GaB5N4P2 [Cm]
functional: PBE+D3(BJ)
minimum distance from Ga to its nearest neighbors: 1.816 Å
maximum distance from Ga to its first-shell neighbors: 1.886 Å

monoclinic In₂AlGaN₄ [Cm, No. 8]
functional: DFT-PBEsol
minimum distance from Ga to its nearest neighbors: 1.960 Å
maximum distance from Ga to its first-shell neighbors: 2.012 Å

monoclinic In₂Ga₂AsSb₃ [Cm, No. 8]
functional: DFT-PBEsol
minimum distance from Ga to its nearest neighbors: 2.474 Å
maximum distance from Ga to its first-shell neighbors: 2.674 Å

monoclinic ordered Ga₀.₇₅Al₀.₂₅As [Cm, No. 8]
functional: DFT-PBEsol
minimum distance from Ga to its nearest neighbors: 2.449 Å
maximum distance from Ga to its first-shell neighbors: 2.454 Å

orthorhombic GaVS₄ [Cmmm, No. 65], at a pressure of 10 GPa
functional: DFT-PBEsol
remark: doubtful
minimum distance from Ga to its nearest neighbors: 2.301 Å

beta-GaAlO₃ [C2/m, No. 12]
functional: DFT-PBE
minimum distance from Ga to its nearest neighbors: 1.956 Å
maximum distance from Ga to its first-shell neighbors: 2.096 Å

Ga [I-43d], +0.5% biaxial strain in the (111) plane
functional: DFT (r2SCAN)
remark: doubtful
minimum distance from Ga to its nearest neighbors: 2.776 Å
maximum distance from Ga to its first-shell neighbors: 2.830 Å

monoclinic Zn₂CdGa₂GeO₈ [Cm, No. 8]
functional: DFT-PBE
minimum distance from Ga to its nearest neighbors: 1.866 Å
maximum distance from Ga to its first-shell neighbors: 2.085 Å

alpha-Ga4GeO8 [C2/m]
functional: DFT-PBE
minimum distance from Ga to its nearest neighbors: 1.844 Å
maximum distance from Ga to its first-shell neighbors: 2.117 Å

monoclinic LiCo₂GaO₄ [C2/m, No. 12]
functional: DFT-PBEsol
minimum distance from Ga to its nearest neighbors: 2.110 Å
maximum distance from Ga to its first-shell neighbors: 2.110 Å